Computed values

When a Ga dangling bond (backed by three N) with added NH2 near the interface of SiO2 on the polar faces of GaN (0.6 Å into the GaN from interface 1, the Ga face, (0001), of GaN against SiO2) is calculated with r2SCAN (remark: one site in one model; the site was built around H, so may be tight; a lower structure may be missing; the passivant also bonds to other atoms; its depth differs with its charge; not checked against measurements), the EB vs. free NH₂ radical, positive if bound, constant charge +1 is 1.31 eV, the EB vs. free NH₂ radical, positive if bound, constant charge 0 is 3.78 eV, the ΔEb (positive if bound) relative to a free NH₂ radical for EF = E_VBM(GaN) is 1.61 eV, the energy released on binding a free NH₂ radical, Fermi level at the middle of the GaN band gap is 2.73 eV and the binding energy (positive if bound) relative to a free NH₂ radical, Fermi level at the CBM of GaN is 3.78 eV.
We ran rev-vdW-DF2 on the bond scission of adsorbed Al(CH₃)F₂ that gives AlF₂* and CH₃* on the Al-terminated (100) surface of NiAl (remark: this method missed its lab check) and found that its Ea from the adsorbed reactant is 0.58 eV and its TS energy vs. gas-phase reactant is -1.94 eV.
When the first intermediate in the aqueous oxidation of the Si-Ge bond of SiF3-Ge(GeH3)3 (a cluster model of SiGe) by peracetic acid (3 further explicit waters, etchant at 1 mol/L, multistep oxidation; at this point: adduct) is calculated with B3LYP-D4/C-PCM, the Si-Ge bond distance (bond to the leaving group) is 2.407 Å, the Si-O bond length (entering group) is 1.816 Å and the angle of the new bond relative to the bond to the leaving group is 85 degrees.
We ran RPBE on r2SCAN geometries on the recoil ejection of Al from the surface of initially bare Al(111), then modified (added F: 29.0 per nm²) (kick along the outward normal to the Al atom, which has 6 Al-F and 3 Al-Al bonds to the surface and lies 0.98 Å below the highest atom, 0.83 nm² cell at 0 K) (remark: the same calculation in r2SCAN missed its lab check on differences between elements' cohesive energies) and found that its unrelaxed removal energy of neutral Al (all atoms fixed) is 15.24 eV.
When an O atom (bonded to 2 In and 1 Zn; 3.61 Å from the defect) at an O vacancy with one H 2.8 Å away (charge -1; as H on metal; the missing O was bonded to 2 Ga and 2 Zn; the metals nearest to the vacant site are Ga at 1.5 Å, Ga at 1.6 Å, Zn at 2.5 Å, Zn at 2.8 Å and Ga at 3.6 Å) in low-density amorphous InGaZnO₄ (5.24 g/cm³) is calculated with r2SCAN (remark: not checked against measurements; a learned potential made the glass; metals trap two of the electrons, and in HSE06 such forms are almost never as stable as charge +1; without the cell's charged background, about 0.2 eV higher per unit of positive charge; with the core hole its sign may differ), the initial-state O 1s core-level binding energy shift relative to the O average in the defect-free film is -0.64 eV and the initial-state contribution to the O 1s binding energy shift, referenced to the same atom with no defect present is -0.15 eV.
We ran RPBE on rescaled r2SCAN geometries on the Cu-O pair (Cu on Ru's site and interstitial O) in Ru [P63/mmc] (96-site supercell) (remark: not checked against measurements; the interaction reaches far, so further shells and periodic images may matter; only an order of magnitude, with no vibrational entropy) and found that its log10 of the equilibrium association constant K = [XY]/([X][Y]) in dilute solution at 100 °C (pair and free-solute concentrations per host atom) is 6.0 and its log10 of the equilibrium association constant K = [XY]/([X][Y]) in dilute solution at 400 °C (pair and free-solute concentrations per host atom) is 3.4.
When the oxygen vacancy with added hydrogen near the interface between Si₄O₅N₂ and (001) silicon (1.5 Å into the amorphous Si4O5N2 from interface 1) is calculated with r2SCAN (remark: one site in one model; shallow levels aren't counted; the passivant doesn't stay bonded at the defect), the preferred charge state for a Fermi level at the Si valence-band edge is 1 e and the stable charge state at the Si CBM is -1 e.
We ran HSE06 on r2SCAN+rVV10 geometries on sphalerite-structure GaN:(Zn,Mo) with 25 at.% Zn and 8.33 at.% Mo relative to all cations (stress-free, one quasi-random Ga32Zn12Mo4N48 cell) (remark: not checked against measurements; an electronic state is unsure; a structure has almost no gap, so the k-mesh may be too coarse) and found that its E − Ewz is -31.1 meV per formula unit.
We ran HISS on the nitrogen vacancy with added fluorine near the interface between Si₃N₄ and (001) silicon (0.3 Å into the amorphous Si3N4 from interface 1) (remark: one site in one model; the defect moves or rebonds away from this site; includes a wider rearrangement of the stack; its depth differs with its charge; the same calculation in HSE06 missed its lab check) and found that its Et − Ev (+1/0), Si is 0.81 eV.
When the band of the O-H stretch of OH bonded to Si (2 modes per cell) at the reacting site after the step Hf-O-H* + HfCl4 → Hf-O-HfCl3* + HCl (earlier: HfCl4 binds at O-H and loses Cl as HCl, then H2O replaces the grafted group's Cl with OH, releasing HCl (three times)) on α-cristobalite SiO2(101) with 4.9 single silanols per nm² (1.6 nm² cell) is calculated with PBEsol (remark: not checked against measurements; the product may have lower forms; rough, from few k-points), the sum of the two in-plane components of the infrared intensity per cell is 590 km/mol.
When the band of the skeletal bend at N bonded to two C, Hf and Si (mixed with the skeletal bend at Si bonded to two C, N and O; Hf-O stretch of O bonded to Hf and Si; one mode per cell) at the reacting site after the step O-H* + SiMe2(NMe2)2 → O-SiMe2(NMe2)* + HNMe2 on OH-covered monoclinic HfO₂(1̄11) (2.3 terminal OH nm⁻², 2.3 bridging OH nm⁻²) (1.3 nm² cell) is calculated with PBEsol (remark: such values missed their lab check in r2SCAN+rVV10; the product may have lower forms), the harm. freq. is 446 cm^-1.
When a tungsten vacancy near the interface of amorphous HfO₂ on monolayer WSe₂ (3.2 Å into the monolayer WSe2 from interface 2, at a site bonded to 6 Se) is calculated with HSE06+D3(BJ) (remark: one site in one model; a broken-symmetry spin state), the net spin moment of the cell at charge -2 is 0.00 Bohr magnetons, the shortest Se···Se separation across the vacancy, charge state -2 is 3.16 Å and the maximum Hirshfeld spin moment on a single atom (W), charge state -2 is -0.34 Bohr magnetons.
When Bi-doped InSb (F-43m, 9.0×10²⁰ cm⁻³, 6.25% of Sb sites substituted) (periodic array of neutral dopants, at the undoped r2SCAN+rVV10 lattice, no spin-orbit coupling) is calculated with r2SCAN (remark: not checked against measurements), the conduction band velocity renormalization v/v_undoped at the nominal Fermi level for one electron per dopant (corrected for Brillouin-zone folding) is 1.01, the unfolded conduction-band spectral weight at the Fermi level expected for one electron per dopant is 98 %, the proportion of conduction-band wavefunction weight on Bi sites at EF assuming one electron per dopant is 2.9 % and the contribution of the replaced host atom to the conduction band before doping, at the Fermi level for one electron per dopant is 2.9 %.
We ran RPBE//r2SCAN+rVV10 on the reaction O-H* + Hf(NEtMe)4 → O-Hf(NEtMe)3* + HNEtMe (first ligand exchange) on bixbyite In₂O₃(111) ALD starting surface with 3.4 bridging hydroxyls (OH) per nm² (1.78 nm² cell) (remark: r2SCAN+rVV10 missed its lab check on barriers; a barrierless path may exist; the path ends above the lowest product, and the step's own rise may be far lower) and found that its effective energy barrier including the desorption step (largest climb from any state to any later state) is 1.15 eV.
We ran rev-vdW-DF2 on a parallel bilayer of CdI2-type ZnBr2 on GaSe in AbbA CaB stacking (sites lettered from the bottom, anions in capitals, strained to a common lattice) (remark: not checked against measurements; sensitive to the choice of valence shells) and found that its stacking energy ΔE referenced to AbbA BcA is 1.14 meV per unit cell and its interlayer separation measured between the facing planes of atoms is 3.245 Å.
When the reaction Nb-O + H2 → Nb-H + H-O of one molecule with one Nb-O bond in vitreous Nb₂O₅ (at one 2 Å bond picked as typical, with the attacked Nb bonded to 6 O, and the leaving O to 2 Nb at an angle of 163° to the bond) is calculated with r2SCAN on r2SCAN+rVV10 geometries (remark: not checked against measurements; a learned potential made the glass; the search is unsure in glasses with a metal), the E(pre-reaction complex) − E(empty glass) − E(free molecule) is 0.55 eV.
When SiH₂Cl₂(ads) on TaSi₂(101̄2) (Si-term., 3.9 N(CH₃)₂/nm² preadsorbed) (1.53 nm² cell) is calculated with rev-vdW-DF2 (remark: this method missed its lab check on clean surfaces; an adsorbed state may be short-lived; it may split as it lands), the adsorbate binding energy (negative = attractive) is -0.36 eV.
When an In atom (bonded to 5 O; 2.97 Å from the defect) at an O vacancy with one H 3.9 Å away (charge +1; as H on metal; the missing O was bonded to 1 In and 3 Zn; the metals nearest to the vacant site are Zn at 2.0 Å, Zn at 2.1 Å, Zn at 2.4 Å, In at 2.5 Å and In at 3.0 Å) in amorphous mixed oxide of indium, gallium and zinc in the atomic proportions 3:1:1 is calculated with r2SCAN (remark: such values missed their lab check, which had only other elements; a learned potential made the glass), the ¹¹⁵In quadrupolar coupling constant C_Q is -173 MHz and the quadrupole asymmetry parameter η is 0.57.
We ran rev-vdW-DF2 on Co(CH₂CHCH₂)(CO)₃* → Co(CH₂CHCH)(CO)₃* + H* on Co/Si-terminated CoSi(100) with 3.8 preadsorbed CO per nm² (1.56 nm² cell) and found that its carbon-hydrogen distance in the activated complex (bond being broken) is 1.17 Å, its absolute value of the transition-state imaginary frequency, frozen slab is 402 cm^-1, its net Bader charge of the adsorbate at the transition state is -1.69 e and its zero-point energy correction to the forward activation energy is -0.11 eV.
When an In atom (bonded to 5 O; to 6 O without the defect; 2.60 Å from the defect) at an O vacancy (charge +2; the missing O was bonded to 3 In and 1 Zn; nearest metals Zn at 2.0 Å, In at 2.4 Å, In at 2.5 Å, In at 2.6 Å and In at 3.3 Å) in indium zinc oxide (amorphous, 2 In per 1 Zn) is calculated with r2SCAN (remark: not checked against measurements; a learned potential made the glass; without the cell's charged background, about 0.2 eV higher per unit of positive charge; with the core hole its sign may differ), the initial-state In 1s core-level binding energy shift relative to the In average in the defect-free film is 0.36 eV and the initial-state contribution to the In 1s binding energy shift, referenced to the same atom with no defect present is 0.40 eV.
When an Al dopant on a Zr site complexed with a F interstitial defect in monoclinic zirconium(IV) oxide [P2₁/c] (charge -1, spin 1/2, about C1 symmetry, nucleus: F with 3 Zr at 2.15 to 2.64 Å and 3 O at 2.40 to 2.44 Å, part of the defect, 2.4 Å from the atom with the most spin) is calculated with HSE06 (remark: this charge is never the stable one; in a test radical the isotropic part was over 25% off the all-electron value), the isotropic ¹⁹F hyperfine coupling constant is -6.57 MHz and the anisotropic ¹⁹F hyperfine constant b (A∥ = a + 2b) is -2.78 MHz.
When an O atom (bonded to 1 In and 2 Ga; 2.32 Å from the defect) at an O vacancy holding one H (charge -1; as H on metal; the missing O was bonded to 1 In, 2 Ga and 1 Zn; nearest metals Zn at 1.6 Å, Ga at 2.0 Å, Ga at 2.1 Å, In at 2.5 Å and Ga at 2.9 Å) in amorphous mixed oxide of indium, gallium and zinc in the atomic proportions 2:3:1 is calculated with r2SCAN (remark: such values missed their lab check; a learned potential made the glass; it may ionize in a larger cell; metals trap two of the electrons, and in HSE06 such forms are almost never as stable as charge +1), the C_Q(¹⁷O) is 6.31 MHz and the quadrupole asymmetry parameter η is 0.26.
When H on As's site in InAl3As4 [P-43m] (an ordered alloy) is calculated with HSE06, the closest hydrogen–aluminum distance, charge state -2 is 1.56 Å and the H displacement from the ideal lattice site, charge state -2 is 1.14 Å.
We ran r2SCAN on a Cu dopant on a Ta site in tantalum(III) nitride [P6̄2m] (the lowest of the inequivalent sites) and found that its net Bader charge of copper is 0.50 e, its Cu magnetic moment is 0 Bohr magnetons, its Ω_rel is -2.1 Å^3 and its shortest copper-nitrogen distance is 2.03 Å.
We ran PBEsol ΔSCF on r2SCAN+rVV10 geometries on a C atom (in C2H5Zn; bonded to 2 H, C and Zn) of the adsorbed product of the step O-H* + ZnEt2 → O-ZnEt* + C2H6 on bixbyite (Ia-3) Y₂O₃ with a hydroxylated (111) face carrying bridging OH at an areal density of 3.1 nm⁻² (coverage 0.52 per nm²) (remark: not checked against measurements; the product may have lower forms) and found that its C 1s XPS binding-energy shift relative to C bonded to 2 H, C and Zn in gas-phase DEZn is -1.42 eV.
When a W dopant on a Hf site complexed with the O vacancy in ordered Hf₀.₅Zr₀.₅O₂ [Pc] (polar orthorhombic phase, Hf and Zr in alternate (001) planes, charge 0, spin 1, on the O site with 2 Hf and 2 Zr at a mean 2.19 Å, about C1 symmetry) is calculated with DD-PBE0 on HSE06 geometries, the net unpaired spin on all hafnium atoms combined is 0.01 electrons, the net unpaired spin on all oxygen atoms combined is 0.38 electrons, the net unpaired spin on all tungsten atoms combined is 1.60 electrons and the net unpaired spin on all zirconium atoms combined is 0.01 electrons.
We ran PBE0-D3(BJ)/SMD//B3LYP-D4 on aqueous Y-O scission with F⁻ as the etching species (Y(OH)F(H₂O)-OY(OH)₂(H₂O) cluster for Y₂O₃) (3 further explicit waters, etchant at 1 mol/L, a path on which the metal first binds the new group) (remark: this method missed its lab check; rough, as its top isn't a saddle; the metal has fewer neighbors than in many solids, so may react far more easily than its film; the metal may hold too few waters; ωB97M-V's barriers on metals are below measured ones; forms with a further bridge, which can be much lower, were left out) and found that its ΔG‡(25 °C, largest rise from reactants or any earlier minimum) is 32.1 kJ/mol and its log10 of the reaction rate per bond in 1/s from the Eyring equation at 25 °C with 1 M etchant is 7.2.
When F migration by the interstitial mechanism in W2C [P-31m] is calculated with RPBE on rescaled r2SCAN geometries (remark: not checked against measurements; reaching this path from the most stable site may cost more), the energy barrier to diffusion parallel to the (001) plane uncorrected for zero-point vibrations is 1.09 eV and the activation energy for migration in the (001) plane including r2SCAN zero-point energy is 1.10 eV.
When a Zn atom (bonded to 4 O at 1.95 to 2.17 Å and 1 F at 2.11 Å; bonded to the added F; 4.0 Å into the amorphous InGaZnO4 from the interface) at Sn on Ga's site with added F (charge 0; 2.8 Å into the amorphous InGaZnO4 from the interface) in a stack of a-Al₂O₃/a-InGaZnO₄ stack is calculated with r2SCAN ΔSCF on HSE06 geometries (remark: atoms' shifts narrowly missed their lab check; one small model of the interface; includes a wider rearrangement of the stack), the Zn 2p core-level shift with respect to the mean binding energy in the interior of a-InGaZnO₄ without the defect is -0.32 eV.
When Ge on Bi's site in rhombohedral Bi2Se3 [R-3m] is calculated with HSE06 (remark: this method missed its lab check), the most positive thermodynamically stable charge state is 1 e and the lowest charge state that is stable is -1 e.
When Pca2₁ ZrO₂ with Sr on 3.12% and Nb on 6.25% of the cation sites (stress-free, one quasi-random Zr29Nb2SrO64 cell, uniform polarization reversal through the tetragonal structure) is calculated with PBEsol (remark: not checked against measurements), the energy of the switched state referenced to the as-built state, dopants staying on the same sites is -4.8 meV per formula unit and the Psp (half the switching charge along c) is 54.2 μC/cm2.
When gaseous SiOI2 (name: diiodooxosilicon) is calculated with binary-encounter-Bethe (BEB) theory on G0W0 levels//ωB97X-D3(BJ) (remark: not checked against measurements), the E(σ_max) for electron-impact ionization is 63 eV.